Calculated properties

* Ba2RhZnN (space group No. 123): r2SCAN+rVV10 states at the Fermi level per eV per atom of its element (Ba 5d) 0.52, states at the Fermi level per eV per atom of its element (Rh 4d) 0.35, states at the Fermi level per eV per atom of its element (Zn 3d) 0.004, states at the Fermi level per eV per atom of its element (N 2p) 0.15
* SrNiAl3 (space group Pnma): DFT-r2SCAN states at the Fermi level per eV per atom of its element (Sr 4d) 0.43, states at the Fermi level per eV per atom of its element (Ni 3d) 0.31, states at the Fermi level per eV per atom of its element (Al 3p) 0.31
* Co3Ge4 (space group No. 62): DFT-r2SCAN states at the Fermi level per eV per atom of its element (Co 3d) 0.29, states at the Fermi level per eV per atom of its element (Ge 4s) 0.019, states at the Fermi level per eV per atom of its element (Ge 4p) 0.072
* NbV4Ni4P4 (space group I4/m): DFT-r2SCAN states at the Fermi level per eV per atom of its element (Nb 4d) 0.26, states at the Fermi level per eV per atom of its element (V 3d) 0.99, states at the Fermi level per eV per atom of its element (Ni 3d) 0.48, states at the Fermi level per eV per atom of its element (P 3p) 0.088
* FeIr (space group No. 141): DFT-r2SCAN states at the Fermi level per eV per atom of its element (Fe 3d) 0.62, states at the Fermi level per eV per atom of its element (Ir 5d) 0.58
* CaAc2TlN (space group P4/mmm): r2SCAN+rVV10 states at the Fermi level per eV per atom of its element (Ca 3d) 0.066, states at the Fermi level per eV per atom of its element (Ac 6d) 0.25, states at the Fermi level per eV per atom of its element (Ac 5f) 0.026, states at the Fermi level per eV per atom of its element (Tl 6s) 0.005, states at the Fermi level per eV per atom of its element (Tl 6p) 0.26, states at the Fermi level per eV per atom of its element (N 2p) 0.007
* MgZrAl (space group No. 189): DFT-r2SCAN states at the Fermi level per eV per atom of its element (Zr 4d) 1.30, states at the Fermi level per eV per atom of its element (Al 3p) 0.18
* Sc2FeIn8 (space group No. 123): DFT-r2SCAN states at the Fermi level per eV per atom of its element (Sc 3d) 0.62, states at the Fermi level per eV per atom of its element (Fe 3d) 0.97, states at the Fermi level per eV per atom of its element (In 5s) 0.068, states at the Fermi level per eV per atom of its element (In 5p) 0.20
* Sr2RhPdSn4 (space group No. 38): DFT-r2SCAN states at the Fermi level per eV per atom of its element (Sr 4d) 0.30, states at the Fermi level per eV per atom of its element (Rh 4d) 0.47, states at the Fermi level per eV per atom of its element (Pd 4d) 0.18, states at the Fermi level per eV per atom of its element (Sn 5s) 0.060, states at the Fermi level per eV per atom of its element (Sn 5p) 0.35
* Zr3Ti2Au3 (space group No. 193): DFT-r2SCAN states at the Fermi level per eV per atom of its element (Zr 4d) 0.85, states at the Fermi level per eV per atom of its element (Ti 3d) 1.08, states at the Fermi level per eV per atom of its element (Au 5d) 0.12
* Sc8Te (space group I4/mmm): DFT-r2SCAN states at the Fermi level per eV per atom of its element (Sc 3d) 0.88, states at the Fermi level per eV per atom of its element (Te 5s) 0.008, states at the Fermi level per eV per atom of its element (Te 5p) 0.077
* Ba4NiOs2O12 (space group R-3m): r2SCAN+U states at the Fermi level per eV per atom of its element (Ba 5d) 0.055, states at the Fermi level per eV per atom of its element (Ni 3d) 0.018, states at the Fermi level per eV per atom of its element (Os 5d) 1.14, states at the Fermi level per eV per atom of its element (O 2p) 0.21